First-principles data

Q: What does r²SCAN give for an O atom (bonded to 2 In and 2 Zn; 3.20 Å from the defect) at interstitial H (charge -1; as a hydroxyl; nearest metals Zn at 2.5 Å, Ga at 2.6 Å, Zn at 2.6 Å, Ga at 2.8 Å and In at 2.8 Å) in melt-quenched amorphous InGaZnO<sub>4</sub> (quench rate 270 K/ps) (remark: such values missed their lab check; a learned potential made the glass; it may ionize in a larger cell; metals trap two of the electrons, and in HSE06 such forms are almost never as stable as charge +1; the sign means little, as η is near 1)?
A: The ¹⁷O quadrupolar coupling constant C_Q is -2.09 MHz and the EFG asymmetry parameter η is 0.93.